Calculated properties

crystal & space group & theory & volume [Å³ per atom] \\
\hline
ordered Hf$_{0.5}$Ti$_{0.5}$O$_{2}$ & I$\bar{4}$m2 & PET-OMAD-S (machine-learned potential) & 12.6 \\
Au2Hg6S3O & Pmm2 & LDA & 19.9 \\
NbWB$_{2}$ & Amm2 & LDA & 10.6 \\
Au$_{3}$Y$_{3}$Se$_{4}$S$_{2}$ & R3 & PBE & 26.7 \\